DFT results

Calculations on BaLa2PbO6 (R-3) with MACE-MPA-0 (machine-learned potential) yield a ΔE<sub>f</sub> of -2.63 eV/atom.
Calculations on TaFe<sub>4</sub>Zn (F-43m) with MACE-MPA-0 (machine-learned potential) yield a ΔE<sub>f</sub> of -0.10 eV/atom.
Calculations on WIrCo2 (Cmcm) (-1.6% biaxial strain in the (010) plane) with PBEsol yield a d<sub>max</sub> from W to its first coordination shell of 2.697 Å and an out-of-plane strain ε<sub>⊥</sub> for the (010) orientation of 1.230 %.
Calculations on Al3B3N4Sb2 (P3m1) with rev-vdW-DF2 (remark: doubtful: the average over energy may be far from the value at the Fermi level itself, and can even change the other way) yield a density of electronic states g(E) within roughly 0.4 eV on either side of the Fermi level of 0.135 states/eV per atom.
With vdW-DF3-opt2, we obtain for tetragonal YNbO<sub>4</sub> (I4<sub>1</sub>/a) an average electron effective mass of 2.15 m_0.
With DD-RSH-CAM, we obtain for C2H8ClNOGe (P-1) (at 1.5 GPa) a calculated bandgap of 7.66 eV.
With r²SCAN, we obtain for Hg<sub>3</sub>GeO<sub>4</sub> (P1) a calculated bandgap of 2.18 eV.
With HSE06, we obtain for PbHfS3 (R3c) (-0.8% biaxial strain in the (0001) plane) a calculated min. direct gap of 2.044 eV, a hole effective mass m<sub>h</sub>* harmonically averaged over directions of 0.632 m_0, a strain-induced change in total energy of 1.451 meV/atom and a mean in-plane stress (negative in compression) of -1.165 GPa.
Calculations on ordered Mg<sub>0.5</sub>Zn<sub>0.5</sub>La<sub>2</sub>Ag (R-3m) with HSE06 yield a density of electronic states g(E) within roughly 0.2 eV on either side of the Fermi level of 0.926 states/eV per atom, a Hill shear modulus of 16.29 GPa, a polycrystalline Young's modulus (Hill) of 43.54 GPa, an elastic stiffness coefficient c<sub>11</sub> of 72.74 GPa, an elastic stiffness coefficient c<sub>12</sub> of 36.27 GPa and an elastic stiffness coefficient c<sub>13</sub> of 25.76 GPa.
With sX-LDA, we obtain for O (P42/mnm) (at 4 GPa) a max. atomic spin moment m<sub>s</sub> of 0.891 Bohr magnetons.
Calculations on CsNiIrCl<sub>6</sub> (P312) with HSE06 (remark: doubtful) yield a hole effective mass m<sub>h</sub>* harmonically averaged over directions of 3.006 m_0.
With LDA, we obtain for SrRhCoSnSi (Imm2) a density of electronic states g(E) within roughly 0.2 eV on either side of the Fermi level of 0.414 states/eV per atom.